| crystal | space group | system | method | remark | result | expt. |
|---|---|---|---|---|---|---|
| BaPtIrGa2 | I-4m2, #119 | - | MACE-MPA-0 (machine-learned potential) | - | lowest Γ-point phonon frequency excluding acoustic modes (imaginary reported as negative) 71.78 cm⁻¹ | - |
| Ba4Sr3MgSn4 | Pm, #6 | - | PET-OMat-S (machine-learned potential) | - | lowest Γ-point phonon frequency excluding acoustic modes (imaginary reported as negative) 44.26 cm⁻¹ | - |
| Nb4MoIr3 | I4/mmm, #139 | - | PET-OMat-S (machine-learned potential) | - | lowest Γ-point phonon frequency excluding acoustic modes (imaginary reported as negative) -89.08 cm⁻¹ | - |
| YFeGa5 | P4/mmm | - | DFT (PBEsol) | - | lowest Γ-point phonon frequency excluding acoustic modes (imaginary reported as negative) 87.20 cm⁻¹ | - |
| InAl2Sb3 | Imm2 | +2.25% shear strain between [010] and [100] | DFT (PBEsol) | - | lowest Γ-point phonon frequency excluding acoustic modes (imaginary reported as negative) 48.22 cm⁻¹ | - |
| K2Li2HfS4 | C2/m, #12 | - | PET-OMAD-S+D3(BJ) (machine-learned potential) | - | lowest Γ-point phonon frequency excluding acoustic modes (imaginary reported as negative) 84.33 cm⁻¹ | - |
| MgNiSn2O6 | R3, #146 | - | SevenNet-l3i5 (machine-learned potential) | - | lowest Γ-point phonon frequency excluding acoustic modes (imaginary reported as negative) 131.4 cm⁻¹ | - |
| CoIrGeSi3 | R3m, #160 | - | DFT (PBEsol) | - | lowest Γ-point phonon frequency excluding acoustic modes (imaginary reported as negative) 100.7 cm⁻¹ | - |
| TiScBr6 | R-3, #148 | - | PET-OMat-S (machine-learned potential) | - | lowest Γ-point phonon frequency excluding acoustic modes (imaginary reported as negative) 59.59 cm⁻¹ | - |
| C4H12Br4CuN2 | C2/c, #15 | pressure: 6 GPa | r2SCAN+D3(BJ) | - | lowest Γ-point phonon frequency excluding acoustic modes (imaginary reported as negative) 42.05 cm⁻¹ | - |
| Ba2TlPCl2 | P-6m2 | -2.25% uniaxial strain along [1-100] | r2SCAN meta-GGA | - | lowest Γ-point phonon frequency excluding acoustic modes (imaginary reported as negative) 26.38 cm⁻¹ | - |
| Cs2CdTiO4 | I-4, #82 | - | MACE-MPA-0 (machine-learned potential) | - | lowest Γ-point phonon frequency excluding acoustic modes (imaginary reported as negative) 32.25 cm⁻¹ | - |
| C10H4Cl5NO2S | P-1 | -1% uniaxial strain along [001] | rVV10 | - | lowest Γ-point phonon frequency excluding acoustic modes (imaginary reported as negative) 35.72 cm⁻¹ | - |
| ZrTeSe4 | C2/m, #12 | - | PET-MAD-S 1.6+D3(BJ) (machine-learned potential) | - | lowest Γ-point phonon frequency excluding acoustic modes (imaginary reported as negative) 53.96 cm⁻¹ | - |
| UNi2Al3 | P6/mmm, #191 | - | DFT (PBEsol) | not the ground state | lowest Γ-point phonon frequency excluding acoustic modes (imaginary reported as negative) 117.4 cm⁻¹ | - |
| InNi5 | P-62m, #189 | - | MACE-MPA-0 (machine-learned potential) | - | lowest Γ-point phonon frequency excluding acoustic modes (imaginary reported as negative) 122.0 cm⁻¹ | - |
| La4AsTe3 | Cmmm, #65 | - | HSE06 hybrid DFT | - | lowest Γ-point phonon frequency excluding acoustic modes (imaginary reported as negative) 56.38 cm⁻¹ | - |
| PdNiCuSn | Pmmm, #47 | +2.4% shear deformation between [001] and [010] | HSE06 hybrid DFT | - | lowest Γ-point phonon frequency excluding acoustic modes (imaginary reported as negative) 115.1 cm⁻¹ | - |
| Lu4AlSiNO8 | P21/c | - | r2SCAN meta-GGA | - | lowest Γ-point phonon frequency excluding acoustic modes (imaginary reported as negative) 53.41 cm⁻¹ | - |
| CdAl4Sb4O | R3m, #160 | - | SevenNet-0 (machine-learned potential) | - | lowest Γ-point phonon frequency excluding acoustic modes (imaginary reported as negative) -59.16 cm⁻¹ | - |
| wurtzite indium(III) arsenide | - | - | DFT (PBEsol) | - | lowest Γ-point phonon frequency excluding acoustic modes (imaginary reported as negative) 36.73 cm⁻¹ | - |
| anatase titania | - | - | DFT (PBEsol) | - | lowest Γ-point phonon frequency excluding acoustic modes (imaginary reported as negative) 139.2 cm⁻¹; ε∞ (isotropic average) 6.716; zero-frequency electronic refractive index (directional average) 2.592; extraordinary minus ordinary refractive index -0.113 | electronic permittivity 6.25 (anatase, at 600 nm), refractive index 2.52 (anatase, powder, pigment), size of the birefringence 0.07 (anatase, single crystal, at 589 nm) |
| C10H2F4O2S | P-1, #2 | pressure: 1 GPa | r2SCAN+D3(BJ) | - | lowest Γ-point phonon frequency excluding acoustic modes (imaginary reported as negative) 55.53 cm⁻¹ | - |
| MoNi3 | P63/mmc, #194 | - | PET-OMat-S (machine-learned potential) | - | lowest Γ-point phonon frequency excluding acoustic modes (imaginary reported as negative) 121.2 cm⁻¹ | - |